Simulation summary

EAM (force field) predicts that MgZrPtAg (F4̄3m, cubic) (remark: without LO-TO splitting) has a highest-frequency Γ mode without LO–TO splitting of 299 cm-1.
PBEsol predicts that LaYInGa (P4mm, tetragonal) (remark: without LO-TO splitting) has a highest-frequency Γ mode without LO–TO splitting of 147 cm-1.